Simulation summary

Formula; System; Theory; Remark; Result
C7H5O3⁻ in water; "singlet, protonated at phenolic O; ligand, in any protonation state: salicylate"; B3LYP-D4/C-PCM with 12 explicit outer waters; -; "average number of hydrogen bonds donated to outer-sphere water molecules 0.0; avg. no. of H-bonds accepted from outer H₂O 5"
gaseous butylamine (BuNH2); "C atom (bonded to 2 H and 2 C; C-C 1.52 to 1.53 Å), isolated molecule"; r2SCAN+rVV10; -; carbon–hydrogen bond length 1.10 Å
polar orthorhombic Hf0.25Zr0.75O2 (space group 29) with a cation-site Ge fraction of 6.25%; stress-free, one SQS (Zr23Hf7Ge2O64), homogeneous switching, polar layers become spacers and spacers become polar; r2SCAN+rVV10; -; "mean anion displacement relative to the cations 0.472 Å; effective charge of an anion over its travel -1.94 e"
an isolated pair of neutral Ti and Ir atoms; lowest electronic state found, relative to the separate atoms; scalar-relativistic CCSD(T); not checked against measurements; V(r = 0.9 Å) 224.3 eV
the gas-phase ion-pair formation e⁻ + InH2(OSiMe3) → InH(OSiMe3)⁺ + H⁻ + e⁻; -; ωB97M-V//ωB97X-D3(BJ); not checked against measurements; thermodynamic threshold energy at 0 K 8.92 eV
a-InZnO (In:Zn = 5:1); "In atom (bonded to 5 O; 2.26 Å from the defect) at an O vacancy holding one H (charge +1; as H on metal; the missing O was bonded to 4 In; nearest metals In at 2.2 Å, In at 2.3 Å, In at 2.5 Å, In at 2.7 Å and Zn at 2.9 Å)"; r²SCAN; "such values missed their lab check, which had only other elements; a learned potential made the glass"; "¹¹⁵In quadrupolar coupling constant C_Q -196 MHz; asymmetry ηQ of the quadrupole coupling tensor 0.25"
a single Cu adatom at an A step (with a square microfacet) of Pt(111); -; GGA-PBEsol; the same calculation in r2SCAN+rVV10 missed its lab check on barriers; "hop barrier on the terrace at the top of the step 0.195 eV; energy barrier for hops parallel to the step, at its lower edge 0.650 eV; step-descent barrier by hopping, from the upper step edge 0.310 eV; EES (hopping), descent saddle relative to terrace saddle 0.035 eV; activation energy for step descent via the exchange mechanism, starting at the upper edge 0.646 eV; Ehrlich-Schwoebel (ES) barrier, exchange mechanism, as descent saddle minus terrace saddle 0.371 eV"
bare TiN(100); "bis(ethylcyclopentadienyl)ruthenium adsorbed on a full inhibitor layer of 3-hexyne (bound by hexyne → C6H9* + ½ H2; 2.8 per nm²), less one molecule per cell,, 1.78 nm² cell, gas at 10 Pa"; transition-state theory on optB88-vdW//r2SCAN+rVV10; "not checked against measurements; its electronic state is in doubt; with estimated vibrations"; log10(equilibrium coverage) of the molecularly adsorbed species at 250 °C, as a fraction of sites and with reactions neglected -3.3
the gas-phase ligand exchange Cu(Me-amd) + AlCl3 → CuCl + Al(Me-amd)Cl2; Me-amd: N,N'-dimethylacetamidinate; ωB97X-D3(BJ); -; "ΔSTS (298 K, 1 bar, singlet, step 2 of 2, vs. separated reactants) -188.8 J/(mol K); zero-point vibrational energy (ZPVE) of the transition state relative to the separated reactants for singlet step 2 of 2 5.9 kJ/mol"
a 2-atom Rh cluster on bare WC(0001), ending in W; lowest form found, unreacted with the surface; r2SCAN+rVV10; this method missed its lab check; "energy gain per atom on clustering of isolated adatoms (positive if clustering is favorable) 0.05 eV; E_(N−1) + E1 − EN (adsorbed clusters and isolated adatom) 0.10 eV; E_f/atom, referenced to the bulk metal -0.13 eV; per-atom atomisation energy of the adsorbed cluster into gas-phase atoms, leaving the clean slab 5.92 eV"
F-atom loss on electron ionization of gaseous MoF2(NH2) (products: MoF(NH2)⁺ + F + 2 e⁻); -; PBE0-D3(BJ)//ωB97X-D3(BJ); not checked against measurements; thermodynamic threshold energy at 0 K 13.11 eV
H interstitial in amorphous In-Ga-Zn-O (In:Ga:Zn = 3:2:1); 174-atom supercell, sample 6; HSE06 (relaxed in HSE06); "a learned potential made the glass; not checked against measurements; the RPA puts such levels lower in energy"; "position of the (+1/-1) defect level below the bottom of the conduction band (energetically most favourable site for each charge, hydride centres only at -1) -0.93 eV; EC − ε(+1/-1) with each charge state at its lowest-energy site -0.60 eV"
gas-phase reaction In(iBu)3 → In(iBu)2 + iBu; -; PBE0-D3(BJ); -; "In-C internuclear distance to the outgoing ligand in the undissociated reactant 2.190 Å; total Wiberg-Mayer bond order to the dissociating ligand 0.82; relaxed stretching force constant of the bond being broken 167 N/m; Bader fragment charge of the leaving ligand before dissociation -0.40 e; electronic bond dissociation energy without fragment relaxation 288 kJ/mol"
the reaction AlH(CH3)Cl* → AlH(CH3)* + Cl* on Al-terminated γ-TiAl(110); -; rev-vdW-DF2; this method puts whole depositions too far uphill; ΔE_rxn (species adsorbed separately) 0.18 eV
amorphous Al2O3 film surface with an areal OH density of 7.2/nm²; "reaction [C2H5O]* + Mo(PhEt)2 → [C2H5O]Mo(PhEt)* + PhEt (Mo(PhEt)2 = bis(ethylbenzene)molybdenum) at a full inhibitor layer of ethanol (bound by EtOH + OH* → C2H5O* + H2O; 5.4 per nm²), less one molecule per cell,, cell footprint 1.11 nm²"; r2SCAN+rVV10; "not checked against measurements; crowded by its periodic images; from a constrained structure, not a true saddle; one patch of a glass that a learned potential made; the slab has a lower form; the top may be a constrained point on the way into the layer"; activation energy Ea referenced to the adsorbed state 3.06 eV
the reaction CH3N(CH2)CH3* → CH3N(CH2)CH2* + H* on Al/Ir-terminated IrAl(110); -; optB88-vdW//rev-vdW-DF2; the same calculation in rev-vdW-DF2 missed its lab check; ETS − EIS, with the adsorbed reactant as initial state 0.67 eV
loss of one Si atom from adsorbed SiCH3 to the Mo(110) surface, leaving CH3* and Si*, at a carbon precoverage of 12.5 atoms per nm²; 1.12 nm² of surface per periodic cell; RPBE//rev-vdW-DF2; "the surface itself rearranges; the layer rearranges into a lower form than its reference; the layer has a lower arrangement that the search missed; the barrier may be too high, as the path starts above the reactants' lowest state; counts from the reactant's rearranged layer; the top may be too high, as its layer is in a higher form than the reactant's; may include a further rebuilding of the surface; the barrier may be too low, as DFT didn't follow the whole path"; ETS − EIS, with the adsorbed reactant as initial state 2.12 eV
single Hf atom on suspended graphene with a hexavacancy (one C6 ring missing) whose 6 rim atoms are each saturated with one H; at the saddle point for penetration through the sheet; r2SCAN+rVV10; -; energy penalty for distorting the sheet 3.20 eV
low-density amorphous structure of InGaZnO4 at 4.75 grams per cubic centimetre; "O atom (neighbours Zn at 1.85 Å (which has 3 O), Ga at 1.89 Å (4 O), In at 2.12 Å (3 O); 2.71 Å from the defect) at an O vacancy holding one H (charge +1; as H on metal; the missing O was bonded to 2 In and 1 Zn; nearest metals In at 2.1 Å, Zn at 2.5 Å, In at 2.6 Å, Zn at 2.9 Å and Zn at 3.7 Å)"; HSE06 ΔSCF on r2SCAN geometries; "not checked against measurements; a learned potential made the glass; without the cell's charged background, about 0.2 eV higher per unit of positive charge"; O 1s BE shift vs. mean O BE of the defect-free film 0.38 eV
a-InGaO (In:Ga = 1:2); "O atom (bonded to 1 In and 2 Ga; 2.76 Å from the defect) at interstitial H (charge -1; as H on metal; nearest metals Ga at 1.5 Å, In at 3.0 Å, In at 3.0 Å, Ga at 3.1 Å and Ga at 3.2 Å)"; r²SCAN; "not checked against measurements; a learned potential made the glass; usually not the lowest form at this charge; without the cell's charged background, about 0.2 eV higher per unit of positive charge; with the core hole its sign may differ"; "O 1s binding energy shift in the initial-state approximation, relative to the O mean in the pristine film 0.49 eV; ΔEB(O 1s, initial state) with respect to the same site in the defect-free cell 0.07 eV"
gas-phase reaction ZrEt4 + H2O → ZrEt3(OH) + C2H6; -; r2SCAN-D4//PBE0-D3(BJ); "not checked against measurements; the reactants first form a complex; the barrier from the reactants' complex may be much higher"; single-step enthalpy barrier at 298 K from separated reactants -33.4 kJ/mol
RhCl(CO)2 adsorbed on RhAl(110) exposing both Al and Rh atoms; -; detailed balance with unit sticking on RPBE//rev-vdW-DF2; "the same calculation in rev-vdW-DF2 missed its lab check on binding energies; some starts fell apart, so it may be short-lived"; "lg(k_des/s⁻¹) at T = 200 °C -1.0; lg(k_des/s⁻¹) at T = 300 °C 2.3; lg(k_des/s⁻¹) at T = 400 °C 4.6"
clean (111) surface of rhodium; "O atom (in C5O5W; bonded to C, and to Rh of the surface) of the adsorbed product of the step W(CO)5* → W(CO)4* + CO* (earlier: W(CO)6 dissociates at its bond to CO), adsorbed at a surface density of 1.01 × 10¹⁴ per cm²"; r2SCAN on r2SCAN+rVV10 geometries; the product may have lower forms; "net Bader charge of the oxygen atom in the ground state -1.15 e; q_Bader(O) with the core hole (hole charge included) -0.75 e; adsorbate Bader electron gain in the core-hole state (overstates charge transfer) 0.81"
wz-AlN:Zn,Si with 16.7% Zn and 16.7% Si as percentages of all cation sites; (0001) film, εxx = εyy = 0%, single SQS cell (Al32Zn8Si8N48); r²SCAN; not checked against measurements; "a lattice parameter 3.103 Å; c 5.005 Å"